Simulation summary

| crystal | case | functional | remark | transition-state Bader charge of the reacting Ni atom [e] | transition-state Bader charge of the reacting O atom [e] | transition-state Bader charge of the reacting C atom [e] | transition-state Bader charge of the reacting I atom [e] |
|---|---|---|---|---|---|---|---|
| bare NiO(100) | etch step CF3I(g) → CF3 (near the surface, with no covalent bond to it) + I (on 2 Ni) (CF3I breaking its C-I bond), 1.38 nm² cell | r2SCAN+rVV10 | a structure isn't fully relaxed; no Hubbard U | 1.18 | -1.24 | 1.94 | -0.48 |